Relaxed structures from a DFT study of CHCH(CH)O adsorbed on Rh(100)

They can include metastable forms and reference structures, such as a clean host or a free molecule. Learned potentials proposed many of the starting structures, and made any amorphous part.

A slab (C3H3ORh80), relaxed in rev-vdW-DF2 with the first 48 atoms held:
87
Lattice="10.7803 0 0 0 10.7803 0 0 0 25" pbc="T T F"
Rh 0 0 6
Rh 2.695 0 6
Rh 5.39 0 6
Rh 8.085 0 6
Rh 0 2.695 6
Rh 2.695 2.695 6
Rh 5.39 2.695 6
Rh 8.085 2.695 6
Rh 0 5.39 6
Rh 2.695 5.39 6
Rh 5.39 5.39 6
Rh 8.085 5.39 6
Rh 0 8.085 6
Rh 2.695 8.085 6
Rh 5.39 8.085 6
Rh 8.085 8.085 6
Rh 1.347 1.347 7.906
Rh 4.043 1.347 7.906
Rh 6.738 1.347 7.906
Rh 9.433 1.347 7.906
Rh 1.347 4.043 7.906
Rh 4.043 4.043 7.906
Rh 6.738 4.043 7.906
Rh 9.433 4.043 7.906
Rh 1.347 6.738 7.906
Rh 4.043 6.738 7.906
Rh 6.738 6.738 7.906
Rh 9.433 6.738 7.906
Rh 1.347 9.433 7.906
Rh 4.043 9.433 7.906
Rh 6.738 9.433 7.906
Rh 9.433 9.433 7.906
Rh 0 0 9.811
Rh 2.695 0 9.811
Rh 5.39 0 9.811
Rh 8.085 0 9.811
Rh 0 2.695 9.811
Rh 2.695 2.695 9.811
Rh 5.39 2.695 9.811
Rh 8.085 2.695 9.811
Rh 0 5.39 9.811
Rh 2.695 5.39 9.811
Rh 5.39 5.39 9.811
Rh 8.085 5.39 9.811
Rh 0 8.085 9.811
Rh 2.695 8.085 9.811
Rh 5.39 8.085 9.811
Rh 8.085 8.085 9.811
Rh 1.343 1.349 11.722
Rh 4.049 1.337 11.737
Rh 6.733 1.349 11.742
Rh 9.414 1.338 11.732
Rh 1.348 4.043 11.722
Rh 4.041 4.042 11.727
Rh 6.733 4.045 11.73
Rh 9.436 4.04 11.716
Rh 1.344 6.741 11.729
Rh 4.045 6.747 11.723
Rh 6.739 6.739 11.733
Rh 9.432 6.735 11.719
Rh 1.34 9.428 11.732
Rh 6.725 9.437 11.749
Rh 9.418 9.436 11.732
Rh 4.043 9.441 11.752
Rh 0.001 0.004 13.543
Rh 2.649 0.011 13.542
Rh 5.38 2.709 13.544
Rh 8.094 2.714 13.542
Rh 10.778 2.699 13.548
Rh 2.692 5.388 13.548
Rh 5.383 5.39 13.545
Rh 8.094 5.382 13.54
Rh 10.778 5.389 13.547
Rh 2.668 8.066 13.543
Rh 8.176 0.006 13.625
Rh 2.689 2.702 13.55
Rh 8.081 8.077 13.625
Rh 10.758 8.076 13.551
Rh 5.271 0.053 13.746
Rh 5.335 8.023 13.749
C 6.859 8.235 15.19
C 4.945 9.421 15.186
O 6.826 10.744 15.153
H 4.057 9.369 15.83
C 6.336 9.527 15.777
H 6.921 7.407 15.915
H 6.457 9.631 16.87

A slab (C3H3ORh80), relaxed in rev-vdW-DF2 with the first 48 atoms held:
87
Lattice="10.7803 0 0 0 10.7803 0 0 0 25" pbc="T T F"
Rh 0 0 6
Rh 2.695 0 6
Rh 5.39 0 6
Rh 8.085 0 6
Rh 0 2.695 6
Rh 2.695 2.695 6
Rh 5.39 2.695 6
Rh 8.085 2.695 6
Rh 0 5.39 6
Rh 2.695 5.39 6
Rh 5.39 5.39 6
Rh 8.085 5.39 6
Rh 0 8.085 6
Rh 2.695 8.085 6
Rh 5.39 8.085 6
Rh 8.085 8.085 6
Rh 1.347 1.347 7.906
Rh 4.043 1.347 7.906
Rh 6.738 1.347 7.906
Rh 9.433 1.347 7.906
Rh 1.347 4.043 7.906
Rh 4.043 4.043 7.906
Rh 6.738 4.043 7.906
Rh 9.433 4.043 7.906
Rh 1.347 6.738 7.906
Rh 4.043 6.738 7.906
Rh 6.738 6.738 7.906
Rh 9.433 6.738 7.906
Rh 1.347 9.433 7.906
Rh 4.043 9.433 7.906
Rh 6.738 9.433 7.906
Rh 9.433 9.433 7.906
Rh 0 0 9.811
Rh 2.695 0 9.811
Rh 5.39 0 9.811
Rh 8.085 0 9.811
Rh 0 2.695 9.811
Rh 2.695 2.695 9.811
Rh 5.39 2.695 9.811
Rh 8.085 2.695 9.811
Rh 0 5.39 9.811
Rh 2.695 5.39 9.811
Rh 5.39 5.39 9.811
Rh 8.085 5.39 9.811
Rh 0 8.085 9.811
Rh 2.695 8.085 9.811
Rh 5.39 8.085 9.811
Rh 8.085 8.085 9.811
Rh 1.335 1.335 11.749
Rh 4.032 1.352 11.72
Rh 6.729 1.355 11.716
Rh 1.352 4.032 11.72
Rh 4.046 4.046 11.723
Rh 6.739 4.05 11.731
Rh 9.427 4.035 11.733
Rh 1.355 6.729 11.716
Rh 4.05 6.739 11.731
Rh 9.431 6.73 11.729
Rh 6.751 6.751 11.739
Rh 4.035 9.427 11.733
Rh 6.73 9.431 11.729
Rh 9.421 9.421 11.74
Rh 9.444 1.33 11.759
Rh 1.33 9.444 11.759
Rh 5.369 0.013 13.536
Rh 5.39 2.698 13.55
Rh 8.075 2.691 13.55
Rh 0.013 5.369 13.536
Rh 2.698 5.39 13.55
Rh 2.691 8.075 13.55
Rh 2.709 0.004 13.555
Rh 8.021 0.014 13.598
Rh 0.004 2.709 13.555
Rh 2.7 2.7 13.551
Rh 5.395 5.395 13.553
Rh 8.083 5.393 13.552
Rh 0.014 8.021 13.598
Rh 5.392 8.083 13.552
Rh 0 0 13.658
Rh 8.083 8.084 13.796
C 9.633 8.08 15.21
C 8.08 9.633 15.21
O 10.415 10.415 15.537
H 9.594 7.212 15.886
C 9.452 9.452 15.859
H 7.211 9.595 15.887
H 9.404 9.403 16.966

A slab (C3H3ORh80), relaxed in rev-vdW-DF2 with the first 48 atoms held:
87
Lattice="10.7803 0 0 0 10.7803 0 0 0 25" pbc="T T F"
Rh 0 0 6
Rh 2.695 0 6
Rh 5.39 0 6
Rh 8.085 0 6
Rh 0 2.695 6
Rh 2.695 2.695 6
Rh 5.39 2.695 6
Rh 8.085 2.695 6
Rh 0 5.39 6
Rh 2.695 5.39 6
Rh 5.39 5.39 6
Rh 8.085 5.39 6
Rh 0 8.085 6
Rh 2.695 8.085 6
Rh 5.39 8.085 6
Rh 8.085 8.085 6
Rh 1.347 1.347 7.906
Rh 4.043 1.347 7.906
Rh 6.738 1.347 7.906
Rh 9.433 1.347 7.906
Rh 1.347 4.043 7.906
Rh 4.043 4.043 7.906
Rh 6.738 4.043 7.906
Rh 9.433 4.043 7.906
Rh 1.347 6.738 7.906
Rh 4.043 6.738 7.906
Rh 6.738 6.738 7.906
Rh 9.433 6.738 7.906
Rh 1.347 9.433 7.906
Rh 4.043 9.433 7.906
Rh 6.738 9.433 7.906
Rh 9.433 9.433 7.906
Rh 0 0 9.811
Rh 2.695 0 9.811
Rh 5.39 0 9.811
Rh 8.085 0 9.811
Rh 0 2.695 9.811
Rh 2.695 2.695 9.811
Rh 5.39 2.695 9.811
Rh 8.085 2.695 9.811
Rh 0 5.39 9.811
Rh 2.695 5.39 9.811
Rh 5.39 5.39 9.811
Rh 8.085 5.39 9.811
Rh 0 8.085 9.811
Rh 2.695 8.085 9.811
Rh 5.39 8.085 9.811
Rh 8.085 8.085 9.811
Rh 4.044 1.342 11.725
Rh 6.739 1.346 11.726
Rh 9.436 1.351 11.717
Rh 1.349 4.043 11.73
Rh 4.046 4.043 11.722
Rh 6.737 4.043 11.721
Rh 9.432 4.043 11.717
Rh 4.044 6.743 11.725
Rh 6.739 6.74 11.727
Rh 9.436 6.734 11.717
Rh 1.353 9.433 11.744
Rh 6.74 9.433 11.738
Rh 9.433 9.433 11.726
Rh 1.363 1.335 11.755
Rh 1.364 6.751 11.755
Rh 4.039 9.433 11.752
Rh 5.41 0.016 13.544
Rh 8.101 0.006 13.546
Rh 2.707 2.717 13.542
Rh 5.395 2.7 13.549
Rh 8.088 2.697 13.546
Rh 10.764 2.709 13.541
Rh 2.707 5.369 13.542
Rh 5.395 5.385 13.549
Rh 8.088 5.389 13.546
Rh 10.764 5.376 13.541
Rh 5.41 8.069 13.544
Rh 8.101 8.079 13.546
Rh 10.755 0 13.625
Rh 10.755 8.085 13.625
Rh 2.716 0.115 13.759
Rh 2.716 7.971 13.76
C 1.214 8.145 15.181
O 3.134 9.433 15.182
C 1.214 10.722 15.18
C 1.755 9.434 15.759
H 1.09 0.776 15.887
H 1.091 7.309 15.888
H 1.834 9.434 16.862
